First-principles data

With r2SCAN, we obtain for copper gallium tungsten oxide (CuGaW2O8) (C2/c) (+2% biaxial strain parallel to (100)) (remark: doubtful) a hole effective mass (harmonic mean over directions) of 2.732 m_0.

Calculations on LaScO3 (P3m1) with r2SCAN yield a hole effective mass (harmonic mean over directions) of 1.830 m_0.

With r2SCAN, we obtain for MgGeO2 (P4/nmm) a hole effective mass (harmonic mean over directions) of 1.097 m_0.

Calculations on zirconium titanium selenide (Zr3TiSe8) (Pmm2) with PBE+U+D3(BJ) (remark: doubtful: it relaxed to a cell whose proportions differ from the given one's by over 8%) yield a hole effective mass (harmonic mean over directions) of 0.302 m_0.

Calculations on zinc tin oxide (Zn2SnO4) (Pbam) (-0.5% biaxial strain parallel to (001)) with PBE (remark: doubtful) yield a hole effective mass (harmonic mean over directions) of 2.554 m_0.

With rSCAN, we obtain for Sc2InGaO6 (P-6m2) a hole effective mass (harmonic mean over directions) of 1.274 m_0.

Calculations on α-Si3N4 with RPBE yield a hole effective mass (harmonic mean over directions) of 1.425 m_0.

With PBE, we obtain for potassium gold cadmium sulfide (K2Au4CdS4) (Ibam) (+1% biaxial strain parallel to (010)) a hole effective mass (harmonic mean over directions) of 1.589 m_0.

Calculations on SnSiO4 (I41md) with AM05 yield a hole effective mass (harmonic mean over directions) of 1.394 m_0.

With PBE, we obtain for strontium scandium tantalum oxide (Sr2ScTaO6) (C2/c) (remark: doubtful) a hole effective mass (harmonic mean over directions) of 1.931 m_0.

With r2SCAN, we obtain for RbScTi2O6 (I-42m) (at 5 GPa) a hole effective mass (harmonic mean over directions) of 1.100 m_0.

With PBEsol, we obtain for 8H-SiC (P6_3mc) (biaxially strained by +1.6% in the (10-10) plane, cell otherwise fixed) a hole effective mass (harmonic mean over directions) of 0.631 m_0, a total energy per atom referenced to zero strain of 8.939 meV/atom and a mean in-plane stress σ_∥ (positive = tensile) of 8.678 GPa. As measured, unstrained SiC (α, P63mc) has a hole mass of 1 m_e (weighted average).